{"formula": "B2 AlRu", "case": "As-on-Ru substitution, on 1 of 16 sublattice sites", "xc": "DFT (r2SCAN)", "density of states within about 0.4 eV of the Fermi level [states/eV per atom]": 0.565}
{"formula": "As4Ca2CuPt3", "sg": "P-4m2, no. 115", "xc": "vdW-DF-cx", "density of states within about 0.4 eV of the Fermi level [states/eV per atom]": 0.349}
{"formula": "Pd9AgBi2", "sg": "P4/mmm", "case": "Co substituting for Pd (site 2 of 4), 1 in 18", "xc": "DFT (PBEsol)", "density of states within about 0.4 eV of the Fermi level [states/eV per atom]": 0.744, "spin polarisation near the Fermi level [%]": -19.23, "net spin moment of the cell [μB]": 1.626, "largest spin moment on one atom [μB]": 1.568}
{"formula": "Ni2Pt3Y", "sg": "P6/mmm, no. 191", "case": "Co-on-Ni substitution, on 1 of 12 sublattice sites", "xc": "OFR2", "density of states within about 0.4 eV of the Fermi level [states/eV per atom]": 0.894, "spin polarisation near the Fermi level [%]": -3.39, "net spin moment of the cell [μB]": 1.069, "largest spin moment on one atom [μB]": 1.497}
{"formula": "alpha-Ti", "case": "substitutional Ir, on 1 of 36 sublattice sites", "xc": "hybrid DFT (HSE06)", "density of states within about 0.4 eV of the Fermi level [states/eV per atom]": 0.746}
{"formula": "Ir2SnU2", "sg": "P4/mbm, no. 127", "xc": "DFT (PBEsol)", "density of states within about 0.4 eV of the Fermi level [states/eV per atom]": 2.113, "spin polarisation near the Fermi level [%]": 45.59, "largest spin moment on one atom [μB]": 0.867}
{"formula": "A15 Nb3Sn", "sg": "Pm-3n, no. 223", "case": "Y-on-Nb substitution, on 1 of 24 sublattice sites", "xc": "BLYP", "density of states within about 0.4 eV of the Fermi level [states/eV per atom]": 1.158}
{"formula": "Co2Si3V", "sg": "R3m, no. 160", "case": "Ir-on-Co substitution (next to 5 Si and 3 V), on 1 of 8 sublattice sites", "xc": "hybrid DFT (HSE06)", "density of states within about 0.4 eV of the Fermi level [states/eV per atom]": 0.346}
{"formula": "NiV5", "sg": "C2/m, no. 12", "xc": "DFT (r2SCAN)", "density of states within about 0.4 eV of the Fermi level [states/eV per atom]": 1.149}
{"formula": "HfN4NbTi2", "sg": "P4mm, no. 99", "case": "neutral Ti vacancy (site 1 of 2), 32 atoms/cell", "xc": "DFT (r2SCAN)", "density of states within about 0.4 eV of the Fermi level [states/eV per atom]": 0.377}
{"formula": "HgGeSe", "sg": "P3m1", "case": "Zn substituting for Hg, 1 in 9", "xc": "hybrid DFT (HSE06)", "density of states within about 0.4 eV of the Fermi level [states/eV per atom]": 0.151}
{"formula": "AgAu3In8", "sg": "P422, no. 89", "xc": "HSE03", "remark": "doubtful", "density of states within about 0.4 eV of the Fermi level [states/eV per atom]": 0.309}
{"formula": "Sn4SiGe3", "sg": "Pmm2", "xc": "revTPSS", "density of states within about 0.4 eV of the Fermi level [states/eV per atom]": 0.136}
{"formula": "Te4Zr5", "sg": "I4/m, no. 87", "case": "Ca-on-Zr substitution (12-fold site), on 1 of 15 sublattice sites", "xc": "DFT (r2SCAN)", "density of states within about 0.4 eV of the Fermi level [states/eV per atom]": 0.666}
{"formula": "Co7CuNi2", "sg": "P3m1, no. 156", "case": "Ru-on-Co substitution (site 4 of 7), 14.3% Ru-doped", "xc": "HISS", "density of states within about 0.4 eV of the Fermi level [states/eV per atom]": 0.338, "spin polarisation near the Fermi level [%]": -29.64, "net spin moment of the cell [μB]": 15.1, "largest spin moment on one atom [μB]": 2.271}
{"formula": "O8Rb", "sg": "P4/mmm, no. 123", "xc": "rVV10", "density of states within about 0.4 eV of the Fermi level [states/eV per atom]": 0.443}
{"formula": "B2 WMo", "sg": "Pm-3m", "case": "Nb substituting for W, 25% Nb", "xc": "DFT (PBEsol)", "density of states within about 0.4 eV of the Fermi level [states/eV per atom]": 0.510}
{"formula": "GaRuScZr", "sg": "P4mm, no. 99", "case": "Cd-on-Sc substitution, on 1 of 8 sublattice sites", "xc": "BEEF-vdW", "density of states within about 0.4 eV of the Fermi level [states/eV per atom]": 0.438}
{"formula": "Ag3InMg2", "sg": "Cmmm, no. 65", "xc": "r²SCAN+D3(BJ)+SOC", "density of states within about 0.4 eV of the Fermi level [states/eV per atom]": 0.235}
{"formula": "Al2CuNi3Ti2", "sg": "P3m1, no. 156", "case": "Co-on-Ni substitution (next to 3 Al, 1 Cu, 3 Ni and 4 Ti), on 1 of 12 sublattice sites", "xc": "r²SCAN+rVV10", "density of states within about 0.4 eV of the Fermi level [states/eV per atom]": 0.540}
{"formula": "SnTa2V3", "sg": "P63/mmc, no. 194", "xc": "DFT (r2SCAN)", "density of states within about 0.4 eV of the Fermi level [states/eV per atom]": 1.087}
{"formula": "Co5Fe3", "sg": "P3m1, no. 156", "xc": "AM05", "density of states within about 0.4 eV of the Fermi level [states/eV per atom]": 1.247, "spin polarisation near the Fermi level [%]": -44.12, "largest spin moment on one atom [μB]": 2.475}
{"formula": "Zr3Mn2Au", "sg": "P4/mmm", "case": "neutral Mn-on-Zr antisite (13-fold site), 24-atom cell", "xc": "HISS", "density of states within about 0.4 eV of the Fermi level [states/eV per atom]": 0.570, "spin polarisation near the Fermi level [%]": -14.44, "net spin moment of the cell [μB]": 26.54, "largest spin moment on one atom [μB]": 4.377}
{"formula": "Al6CoCu2Ni3", "sg": "Amm2, no. 38", "xc": "BLYP", "density of states within about 0.4 eV of the Fermi level [states/eV per atom]": 0.383}
{"formula": "FeGe2", "sg": "I4/mcm", "case": "Zr substituting for Fe, 1 in 8", "xc": "hybrid DFT (HSE06)", "density of states within about 0.4 eV of the Fermi level [states/eV per atom]": 0.267, "spin polarisation near the Fermi level [%]": 15.93, "largest spin moment on one atom [μB]": 2.751}
{"formula": "GeInLa4", "sg": "P21/m, no. 11", "xc": "DFT (PBEsol)", "density of states within about 0.4 eV of the Fermi level [states/eV per atom]": 1.151}
{"formula": "Ag4In8Sr", "sg": "C2/m, no. 12", "xc": "MS0", "density of states within about 0.4 eV of the Fermi level [states/eV per atom]": 0.314}
{"formula": "orthorhombic Cu2GeSe3", "sg": "Imm2, no. 44", "xc": "HSEsol", "density of states within about 0.4 eV of the Fermi level [states/eV per atom]": 0.043}
{"formula": "Mn4AlGe", "sg": "Pmc21", "case": "neutral Mn-on-Al antisite, 24-atom cell", "xc": "DFT (r2SCAN)", "density of states within about 0.4 eV of the Fermi level [states/eV per atom]": 0.655, "spin polarisation near the Fermi level [%]": -39.27, "net spin moment of the cell [μB]": 55.74, "largest spin moment on one atom [μB]": 3.635}
{"formula": "LaMgRhSi2", "sg": "I-4m2, no. 119", "case": "Ge-on-Si substitution, on 1 of 10 sublattice sites", "xc": "hybrid DFT (HSE06)", "density of states within about 0.4 eV of the Fermi level [states/eV per atom]": 0.336}
{"formula": "CInZr6", "sg": "R-3, no. 148", "xc": "vdW-DF2", "density of states within about 0.4 eV of the Fermi level [states/eV per atom]": 1.018}
{"formula": "Al2AsGaN2", "sg": "P3m1, no. 156", "case": "neutral N-on-As antisite (site 2 of 2), 48 atoms/cell", "xc": "BEEF-vdW", "density of states within about 0.4 eV of the Fermi level [states/eV per atom]": 0.086}